First-principles data

WMoS$_{6}$ (C2/m, no. 12) / GFN1-xTB (tight binding) / volume: 19 Å³ per atom
WNbSiC$_{3}$ (P3m1, no. 156), (10$\bar{1}$0)-plane biaxial strain: +1.6% / r2SCAN+SOC / volume: 13 Å³ per atom
WS$_{3}$ (P4/ncc, no. 130) / r2SCAN+rVV10 (remark: doubtful: it includes the strain energy of another functional's geometry) / formation energy from the elements: -0.4 eV/atom
wurtzite BeS (P63mc), at 3 GPa / HSE06+BSE / binding energy E$_{b}$ of the lowest-energy direct exciton: 0.427 eV / BSE refractive index at 589 nm: 2.495
Ta$_{3}$Ge$_{2}$Si$_{4}$ (C222, no. 21) / GGA-PBEsol / lowest zone-center optical phonon frequency (negative if imaginary): 97.30 cm⁻¹
InLiCs$_{2}$F$_{6}$ (P$\bar{3}$m1, no. 164), +2.25% shear deformation between [11$\bar{2}$0] and [0001] / PET-OMAD-S (machine-learned potential) / energy relative to the unstrained structure: 0.133 meV atom⁻¹ / shear stress component: 0.102 GPa
Ga$_{2}$O (P6$_{3}$mc, no. 186) / GGA-PBEsol / formation energy from the elements: -0.8 eV/atom; vs measured: Ga2O (phase not stated): formation enthalpy -84.3 kcal/mol (298 K)
Cd$_{3}$Ni$_{2}$Co (P4/mmm, no. 123), fixed CoNi$_{2}$Ga$_{3}$ cell / r²SCAN / lowest zone-center optical phonon frequency (negative if imaginary): 138.7 cm⁻¹
monoclinic HfO2 (P21/c) / HSE / computed bandgap energy: 5.7 eV; vs measured: band gap 5.7 eV (monoclinic)
Al$_{5}$GaN$_{6}$ (P31m, no. 157) / GGA-PBEsol / compression modulus: 199 GPa
PbSrBa$_{2}$S$_{4}$ (P2/m, no. 10) / M11 / computed bandgap energy: 7.5 eV
D022 Al$_{3}$V, +2.25% shear deformation between [100] and [001] / HSE / density of states within about 0.2 eV of the Fermi energy: 0.141 states/eV per atom / energy relative to the unstrained structure: 2.578 meV atom⁻¹ / shear stress component: 2.558 GPa
Zr$_{3}$Sb (Pmmn, no. 59) / TM / density of states within about 0.2 eV of the Fermi energy: 0.982 states/eV per atom
Hg$_{2}$Cd$_{3}$MgSe$_{2}$Te$_{4}$ (P1, no. 1) / PET-OMat-S (machine-learned potential) / compression modulus: 36 GPa
InAgNi (F$\bar{4}$3m, no. 216) / optB88-vdW / computed bandgap energy: 0.0 eV
Sc$_{4}$P$_{3}$Se (Pm$\bar{3}$m, no. 221) / HSE12s / density of states within about 0.2 eV of the Fermi energy: 0.171 states/eV per atom
InTlCuAgTe$_{4}$ (I$\bar{4}$, no. 82) / r²SCAN / mass per unit volume: 6.346 g/cc / mean NN distance: 2.675 angstrom / a-axis length: 6.440 angstrom / c lattice constant: 12.63 angstrom / average distance from the Te site to its 4 nearest neighbors: 2.776 angstrom
SrMgCo2Si2 (P-3m1) / r²SCAN / volume: 17 Å³ per atom
SnIn$_{2}$Au$_{2}$Sb (P$\bar{4}$m2, no. 115) / GGA-PBEsol (remark: without LO-TO splitting) / highest phonon wavenumber at q = 0 (without LO–TO splitting): 138 cm⁻¹
NaH$_{2}$N (C2, no. 5) / WC / formation energy from the elements: -0.5 eV/atom; vs measured: NaH2N (Fddd): formation enthalpy -123.8 kJ/mol (298.15 K)
ZnMg$_{5}$O$_{6}$ (R32, no. 155), (0001)-plane biaxial strain: +0.5% / PET-OMat-S (machine-learned potential) / energy relative to the unstrained structure: 0.402 meV atom⁻¹ / mean in-plane normal stress in the tension-positive convention: 1.115 GPa
CuGaAl (F-43m) / r2SCAN+rVV10 / computed bandgap energy: 0.0 eV
Tl$_{2}$Mg$_{6}$N (Fm$\bar{3}$m, no. 225) / WC (remark: without LO-TO splitting) / highest phonon wavenumber at q = 0 (without LO–TO splitting): 428 cm⁻¹
Nb$_{2}$InLuO$_{8}$ (Cm, no. 8) / r2SCAN+D3(BJ)-ATM / formation energy from the elements: -2.9 eV/atom
Cu$_{2}$Si (P$\bar{6}$2m, no. 189) / PET-MAD-S 1.6 (machine-learned potential) / compression modulus: 128 GPa
SnHg (Pm$\bar{3}$m, no. 221) / PBEsol+SOC / density of states within about 0.2 eV of the Fermi energy: 0.466 states/eV per atom / ⟨v$_{F}$⟩: 11.97 10⁵ m/s
CsBe4P3 (P4/mmm), at 16 GPa / HISS / computed bandgap energy: 1.3 eV
TaTlCsSI$_{5}$ (Imm2, no. 44) / r²SCAN (remark: doubtful) / directionally averaged hole effective mass (harmonic mean): 0.967 m_0
RuNb$_{3}$ (Fm$\bar{3}$m, no. 225), under 15 GPa pressure / r²SCAN / computed bandgap energy: 0.0 eV
PtPdIr$_{8}$ (P4/m, no. 83) / GGA-PBEsol / density of states within about 0.2 eV of the Fermi energy: 1.079 states/eV per atom
Zn$_{5}$Cd$_{2}$MgS$_{8}$ (P3m1, no. 156), fixed MgCd$_{2}$Zn$_{5}$Se$_{8}$ cell / AK13 / computed bandgap energy: 2.8 eV
Cd$_{3}$BeS$_{2}$Se$_{2}$ (R3m, no. 160) / r²SCAN / computed E$_{g}$^dir: 1.347 eV